Within DFT-LDA, LaY5Al2O12 [Cm, No. 8] ([001]–[010] shear strain: +2.25%) is found to have a theoretical band gap of 4.30 eV.
Within DFT (PBEsol), Zn3PSb [Pmm2, No. 25] is found to have a lattice parameter a of 3.948 Å, a lattice parameter b of 4.173 Å, a unit-cell parameter c of 6.242 Å, a ρ of 5.633 g cm⁻³ and a mean distance to the closest neighbouring atom of 2.490 Å.
Al3P2As [C222, No. 21] (biaxially strained by +2.4% in the (001) plane) was studied in DFT (PBEsol), where its d_max from Al to its first coordination shell equals 2.458 Å and its perpendicular strain ε_⊥ along the (001) normal equals -2.550 %.
cubic double perovskite Ba2BiTaO6 was studied in DFT (PBE), where its compression modulus equals 127 GPa.